Computed values

## Sc2CoRh3Sn2 in Fmmm
DFT (PBEsol) results
compression modulus: 167 GPa

## Y6In2C in Fm-3m
MACE-MPA-0 (machine-learned potential) results
compression modulus: 50 GPa

## Ti6Ag3Au5 in Amm2
MACE-MPA-0 (machine-learned potential) results
compression modulus: 136 GPa

## Sc5SiSe3S in Cm
DFT (r2SCAN) results
compression modulus: 87 GPa